Simulation summary

Zn₃MnO₄ (P3m1, no. 156) / r2SCAN+U / net magnetization μ₀M with unconstrained spin directions 0.00 T / resultant moment per magnetic site with spin orientations relaxed 0.00 μ_B
CuHfF₂ (P2/c, no. 13) / r²SCAN (remark: the magnetic order is undecided) / maximum atomic magnetic moment μ_max 0.10 μ_B / saturation magnetisation μ_0M_s 0.02 T / absolute DOS spin polarization at EF 7 %